{"formula": "Ga2AgZr2", "sg": "No. 12", "xc": "DFT-r2SCAN", "absorption cross section per unit volume of a small sphere in water from 400 to 700 nm [μm²/μm³]": 17, "absorption cross section per unit volume of a small sphere in water from 700 to 1350 nm [μm²/μm³]": 5.6}
{"formula": "GaRuZr", "sg": "No. 189", "xc": "DFT-r2SCAN", "absorption cross section per unit volume of a small sphere in water from 400 to 700 nm [μm²/μm³]": 9.8, "absorption cross section per unit volume of a small sphere in water from 700 to 1350 nm [μm²/μm³]": 5.7}